Calculations on NiCp2 adsorbed on bare RuAl(110) (intact molecule, surface coverage 1.00 nm^-2) with rev-vdW-DF2 (remark: partly dissociated, with a bond stretched by over 18%) yield a shortest bond from adsorbate Ni to surface Ru of 2.49 Å.
Calculations on an extra Mg atom in hydrogenated amorphous silicon, with 10% H (charge +1, Fermi level at mid-gap, mean over cells' lowest sites) with r²SCAN+rVV10 on r²SCAN geometries (remark: not checked against measurements; a learned potential made the glass; charge or spin leaves the guest in some cells; the glass settled further in some cells) yield a solution energy (against bulk Mg) of 0.08 eV and a solution energy (against a free Mg atom) of -1.74 eV.
With DFT-r2SCAN, we obtain for S on O's site in ZnInGaO4 (R3m) (ordered model, (1 Ga + 3 Zn)-coordinated O site, neutral) an on-site force constant of S (softest direction) of 13.4 eV/Å², an on-site force constant of S (intermediate direction) of 14.4 eV/Å² and an on-site force constant of S (stiffest direction) of 14.4 eV/Å².
Calculations on the bond scission CH3CH2OH(a) → CH3CH2O(a) + H(a) on Ru(0001) with an ethylbenzene adlayer of 1.3 molecules/nm² (1.59 nm² cell, PhEt: ethylbenzene) with harmonic transition-state theory on RPBE//rev-vdW-DF2 (remark: any barrier to entering the layer is left out) yield a log10 of the reaction probability per collision from the gas (300 °C, if the layer doesn't block it) of -11.3.
With DFT-r2SCAN, we obtain for an O atom (bonded to 3 Ga; 2.75 Å from the defect) at an O vacancy holding one H (charge -1; as H on metal; the missing O was bonded to 3 Ga; nearest metals Ga at 1.6 Å, Ga at 1.9 Å, Ga at 2.4 Å, Ga at 3.2 Å and Ga at 3.5 Å) in amorphous form of Ga2O3 (remark: not checked against measurements; a learned potential made the glass; metals trap two of the electrons, and in HSE06 such forms are almost never as stable as charge +1; without the cell's charged background, about 0.2 eV higher per unit of positive charge; with the core hole its sign may differ) an initial-state O 1s binding-energy shift (relative to its element's mean in the defect-free film) of -0.29 eV and an initial-state O 1s binding-energy shift (relative to the same atom without the defect) of 0.02 eV.
Calculations on a lone Cu adatom on an Mg-doped Cu(100) surface (1/4 of top-layer sites substituted) with RPBE (remark: not checked against measurements; the adatom is metastable, as it's lower once it enters or rearranges the surface; the added element's arrangement is assumed) yield a hopping diffusion barrier in the easiest direction of 0.453 eV and a barrier for exchange with a surface atom of 0.267 eV.
With transition-state theory on ωB97M-V//r²SCAN+rVV10, we obtain for Hf(NO3)4 adsorbed on a full inhibitor layer of acetylacetone (enol) (bound by Hacac + NH2* → C5H7O2* + NH3; 3.4 per nm²), less one molecule per cell, on a-Si3N4 with 4.3 NH2/nm² and 4.3 NH/nm² (cell footprint 1.16 nm², gas pressure set to 10 Pa) (remark: not checked against measurements; one patch of a glass that a learned potential made; the slab has a lower form; with estimated vibrations) a log10 of the equilibrium fractional coverage by the intact molecule, ignoring reactions (250 °C) of -1.2.
Calculations on wurtzite Ga0.75Sc0.25N containing 8.33 at.% lutetium relative to total cations (fully relaxed, single Ga32Sc12Lu4N48 SQS, single domain) with DFT-r2SCAN (remark: not checked against measurements) yield an elastic constant C11 of 277 GPa, an elastic constant C12 of 138 GPa, an elastic constant C13 of 119 GPa, an elastic constant C33 of 228 GPa and an elastic constant C44 of 77 GPa.
With DFT-r2SCAN, we obtain for Mn_Hf in HfZrO4 (hafnium zirconium oxide) (Pc) (net spin moment: 2 μB for charge +1, 3 μB for charge 0) (remark: the spin is unsure; may be a broken-symmetry spin state; this method missed its lab check) a transition level above valence band (+1/0) of 0.17 eV and a transition level below conduction band (+1/0) of 4.30 eV.
Calculations on the reaction Co(acac)2(g) + Si2H6(g) → CoSi2(s) + 3 C2H2(g) + 4 CO(g) + 7 H2(g) (acac: acetylacetonate) with rev-vdW-DF2 (remark: this method missed its lab check, putting depositions too far uphill) yield an electronic reaction energy of 11.23 eV, a reaction free energy with each gas at 1 bar (200 °C) of 1.80 eV, a reaction free energy with each gas at 1 bar (300 °C) of 0.15 eV and a reaction free energy with each gas at 1 bar (400 °C) of -1.51 eV.
Calculations on a C atom (bonded to 3 H and C; one of 2 alike) of intact adsorbed iPrOH on unpassivated germanium (100) in the p(2×2) tilted-dimer structure (coverage 0.78 × 10¹⁴ cm⁻²) with HSE06 ΔSCF on r²SCAN+rVV10 geometries yield a core-level C 1s binding energy (from the vacuum level of the adsorbate-free surface, calibrated to one measured line) of 289.80 eV.
Calculations on the dissociation of adsorbed CH3CH2C into adsorbed CH3CHC and H on the Al/Sc-terminated Al3Sc(111) surface with rev-vdW-DF2 (remark: this method missed its lab check) yield an activation barrier from the adsorbed reactant of 0.49 eV.
Calculations on the band of the skeletal bend at C bonded to C and three F (mixed with the skeletal bend at C bonded to C and two O; the 3rd highest in wavenumber of 4 such; 3 modes per cell) at the reacting site after the step OH* + CF3COOH → O2CCF3* + H2O on hydroxyl-terminated monoclinic HfO2(-111) with 2.3 terminal and 2.3 bridged OH per nm² (in-plane cell area of 1.3 nm²) with r²SCAN+rVV10 (remark: such values missed their lab check in r2SCAN+rVV10; the product may have lower forms) yield a harmonic wavenumber of the band's lowest mode of 476 cm-1, a harmonic wavenumber of the band's highest mode of 516 cm-1 and a harmonic wavenumber (as seen by a field normal to the surface) of 485 cm-1.
With r²SCAN-D4//ωB97X-D3(BJ), we obtain for the gas-phase dissociative electron attachment e⁻ + InH2(NEt2) → InH2 + NEt2⁻ (remark: not checked against measurements) a thermochemical threshold energy at 0 K of 1.81 eV.
With RPBE on r²SCAN+rVV10 geometries, we obtain for a shorted BaTiO3-based FeCAP (P4mm phase, (001) orientation) with Rh(001) electrodes (17 cation planes thick, ending in TiO2, fcc Rh strained to fit the film, abrupt single-domain model) (remark: not checked against measurements; carriers spilled into the film in r2SCAN+rVV10, so barriers and fields reflect a pinned band edge, not the interface) an out-of-plane electric field in the film (negative if it opposes the polarization) of -1.7 MV/cm.
With harmonic transition-state theory on RPBE//rev-vdW-DF2, we obtain for the reaction ZrCl4* + SiH3* → ZrCl3* + SiH3Cl* on Si-terminated ZrSi2(021) (axes c < a < b) (remark: the saddle has no imaginary mode on a rigid slab) a log10 of the forward rate constant in s⁻¹ (200 °C, per site at unit coverages) of 1.6, a log10 of the forward rate constant in s⁻¹ (300 °C, per site at unit coverages) of 3.4, a log10 of the forward rate constant in s⁻¹ (400 °C, per site at unit coverages) of 4.6 and a log10 of the backward rate constant in s⁻¹ (300 °C, per site at unit coverages) of 6.7.
With r²SCAN+rVV10, we obtain for the Mo/o-Hf0.5Zr0.5O2/Mo stack in short circuit ((001)-oriented Pca2_1 film, (110)-oriented metal) (8 cation planes thick, ordered alloy, bcc Mo strained to fit the film, abrupt single-domain model, polarization counted from cubic fluorite, with 1/2 O removed and 1/2 N added for each outermost cation at its top interface, polarized toward the top interface, planes counted from the interface that the polarization points away from) (remark: not checked against measurements) a density of states at the Fermi level in cation plane 7 of 0.012 per eV per cation and a density of states at the Fermi level in cation plane 8 of 0.16 per eV per cation.
Calculations on Nb-doped 2H-MoS2 (P63/mmc) with 4.17% of Mo sites substituted (7.7×10²⁰ cm⁻³) (layered bulk crystal, periodically repeated neutral dopants, lattice parameters fixed at the undoped r2SCAN+rVV10 values) with r²SCAN on r²SCAN+rVV10 geometries (remark: the same calculation in HSE06 missed its lab check) yield a change from spin-orbit coupling in the optical effective mass (undoped host with as many holes in rigid bands) of 0.0 %.
Calculations on the reaction between surface-bound TaNI2 and one hydrogen adatom to give TaNI and HI, both adsorbed, on the N-terminated (10-11) face of epsilon-phase TaN with optB88-vdW//rev-vdW-DF2 (remark: this method puts whole depositions too far uphill) yield a reaction energy (each species adsorbed separately) of 2.47 eV.
Calculations on the gas-phase dissociative ionization e⁻ + ZnCl(OEt) → ZnCl⁺ + OEt + 2 e⁻ with r²SCAN-D4//ωB97X-D3(BJ) (remark: not checked against measurements; a structure keeps a stray imaginary mode) yield a thermochemical threshold energy at 0 K of 12.45 eV.
Calculations on the initial uptake of HfI4 after the inhibitor (dimethylamino)trimethylsilane (100 Pa; a layer with a one-molecule gap in each cell wherever it stays) on clean Ru(0001) vs. amorphous HfO2 with 6.7 OH/nm² (precursor partial pressure 10 Pa) with transition-state theory on rev-vdW-DF2//r²SCAN+rVV10 (no better than guessing on published processes) (remark: this method missed its lab check on sticking probabilities; first steps on ideal surfaces, not a film's selectivity; one patch of a glass that a learned potential made; this approach missed its lab check on selectivity; uptake on HfO2 is rough; uptake on Ru(0001) may be too high) yield a log10 of the uptake rate on Ru(0001) over that on HfO2 (150 °C) of 3.1 and a log10 of the uptake rate on Ru(0001) over that on HfO2 (250 °C) of 3.6.
With r²SCAN+rVV10//rev-vdW-DF2, we obtain for the reaction SiCl2N(CH3)2* → SiClN(CH3)2* + Cl* on Si-terminated MnP-type RhSi(011) (axes b < a < c) (remark: the same calculation in rev-vdW-DF2 missed its lab check) an activation barrier from the adsorbed reactant of 0.31 eV.
Calculations on the Σ29 (520)[001] symmetric tilt grain boundary in diamond-cubic Si with DFT-HSE06 (remark: not checked against measurements) yield a grain boundary energy of 0.529 J/m².
Calculations on C_O in MgO (magnesium oxide) (Fm-3m) (BTE-RTA, T = 300 K, q = -2, n_def = 1e20 cm⁻³, carrier-phonon scattering not included) with PBEsol (partly with r²SCAN force constants) + T-matrix and Boltzmann transport (remark: the same calculation in r2SCAN missed its lab check on dopants that give free carriers; the defect's scattering is probably a little low) yield a phonon frequency (below which 50% of the heat is carried) of 5.8 THz and a phonon mean free path (below which 50% of the heat is carried) of 40 nm.